DFT results

magnesium ditantalate in C2/m
functional: HSE06
mean bond length between the Ta site and its 5 nearest neighbours: 1.957 Å